Within WC, Nb3V2N5 [P-6m2] (fixed Ta2Nb3N5 cell) is found to have a near-Fermi-level density of states (DOS, window half-width ≈ 0.2 eV) of 0.161 states/eV per atom.
Ag3LiCs2F6 [C2] (fixed Cs2Na3LiF6 cell) was studied in DFT-LDA, where its theoretical min. direct gap equals 1.200 eV.